First-principles data

According to DFT-LDA, a sheet of Bi2Sb2Se3Te3 (Cm) (2 layers) (remark: doubtful) has an ionization potential (IP) of 5.39 eV.